{"formula": "MgMo₂O₇", "sg": "P2₁, monoclinic", "xc": "r2SCAN", "average electron effective mass [mₑ]": 9.00}
{"formula": "Li₄DyTm₃S₈", "sg": "R-3m, rhombohedral", "xc": "r2SCAN", "average electron effective mass [mₑ]": 0.50}
{"formula": "C₁₄H₁₀MnN₆Ni", "sg": "C2/m, monoclinic", "xc": "r2SCAN+rVV10", "average electron effective mass [mₑ]": 2.70}
{"formula": "Rb2SnSb2Se6", "sg": "P-3", "xc": "r2SCAN+rVV10", "average electron effective mass [mₑ]": 0.52}
{"formula": "ReTeSCl4", "sg": "I-4", "xc": "r2SCAN+rVV10", "average electron effective mass [mₑ]": 14.00}
{"formula": "CaZnTeO₅", "sg": "C2/c, monoclinic", "xc": "r2SCAN", "average electron effective mass [mₑ]": 0.39}
{"formula": "CuRhF5", "sg": "C2/c", "xc": "r2SCAN+rVV10", "average electron effective mass [mₑ]": 36.00}
{"formula": "InTaOBr₂Cl₂", "sg": "C2, monoclinic", "xc": "r2SCAN+rVV10", "average electron effective mass [mₑ]": 0.84}
{"formula": "Ba2Zn2Sb2O", "sg": "P63/mmc", "xc": "r2SCAN+rVV10", "average electron effective mass [mₑ]": 0.28}
{"formula": "LiSr₄Si₄N₈F", "sg": "P4nc, tetragonal", "xc": "r2SCAN", "average electron effective mass [mₑ]": 0.73}
{"formula": "C₁₀H₈N₂O₄Zn", "sg": "P-1, triclinic", "xc": "r2SCAN+rVV10", "average electron effective mass [mₑ]": 6.10}
{"formula": "KFeCr₂O₈", "sg": "C2/m, monoclinic", "xc": "r2SCAN+U", "average electron effective mass [mₑ]": 3.20}
{"formula": "BeFeGe2O6", "sg": "C2/c", "xc": "r2SCAN+U", "average electron effective mass [mₑ]": 0.42}
{"formula": "BiGaHfO₅", "sg": "C2/c, monoclinic", "xc": "r2SCAN", "average electron effective mass [mₑ]": 1.10}
{"formula": "C₃₁H₁₆BF₁₃N₂", "sg": "P1, triclinic", "xc": "r2SCAN+rVV10", "average electron effective mass [mₑ]": 11.00}
{"formula": "AgCoCl₄", "sg": "P2/c, monoclinic", "xc": "r2SCAN+U+rVV10", "average electron effective mass [mₑ]": 2.80}